Computed values

formula & functional & remark & ΔE_rxn (species adsorbed separately) [eV] \\
\hline
cleavage of a bond to H in SiH₃OCH(CH₂N(CH₃)₂)(CH₃)* forming SiH₂OCH(CH₂N(CH₃)₂)(CH₃)* and H* on nickel (111) & r2SCAN+rVV10//rev-vdW-DF2 & not checked against measurements & -2.37 \\